Formula  Method  Remark  Result
Bi2Te2Se(0001)/NaMgAs(001)  r2SCAN+rVV10  -  ideal work of separation 0.313 J m⁻²; shortest interfacial contact distance 3.12 angstrom; interface dipole 1.14 eV
Sn3Bi/a-HfO2  DFT (r2SCAN)  a learned potential made the glass; this method failed a lab check: effective work function on HfO₂  EWF 4.11 eV
Cu(111)/Ba2PdF6(111), lattice match 2  r2SCAN+rVV10  this method failed a lab check: work of separation  ideal work of separation 0.345 J m⁻²
tetragonal BaTiO3(100)/ZnAl2O4(100)  r2SCAN+rVV10  -  shortest interfacial contact distance 1.76 angstrom; interface dipole 0.0600 eV